At the PBE level, the neutral Ga(i) defect in ordered In0.25Ga0.25Al0.5N in No. 25 (32-atom cell, from the pure elements) (remark: doubtful: it includes the strain energy of another functional's geometry) shows a ΔEf of 7.44 eV.

At the rev-vdW-DF2 level, the neutral V(Hg) defect in ordered Cd0.75Hg0.25S0.25Te0.5Se0.25 in No. 8 (32-atom cell, from the pure elements) (remark: doubtful: it includes the strain energy of another functional's geometry) shows a ΔEf of 1.48 eV.

According to PET-OMAD-S (machine-learned potential), the neutral V(Hf) defect (site 2 of 3) in ScHf3Al12 in No. 99 (32-atom cell, from the pure elements) has a ΔEf of 2.25 eV.

According to LDA, the neutral P(As) defect (site 3 of 3) in Ga4Al2P3As3 in No. 156 (36-atom cell, from the pure elements) has a ΔEf of -0.17 eV.

At the MS2 level, the neutral V(Si) defect (site 2 of 5) in ordered Sn0.125Si0.875 in No. 35 (24-atom cell, Sn-rich) (remark: doubtful: it includes the strain energy of another functional's geometry) shows a ΔEf of 2.66 eV.

At the PBE level, the neutral V(Hf) defect in dihafnium sulfide (Hf2S) in No. 194 (24-atom cell, S-rich) shows a ΔEf of 1.27 eV.

According to PBEsol, the neutral V(Hf) defect (site 2 of 2) in ordered Hf0.75Zr0.25O2 in No. 111 (24-atom cell, from the pure elements) has a ΔEf of 16.77 eV.

According to MACE-MPA-0 (machine-learned potential), the neutral In(Ga) defect in InGaO3 in No. 148 (40-atom cell, from the pure elements) has a ΔEf of 0.94 eV.